## rhombohedral KOCN (space group R3m, No. 160)
hybrid DFT (HSE06) results
calculated E_gap: 5.80 eV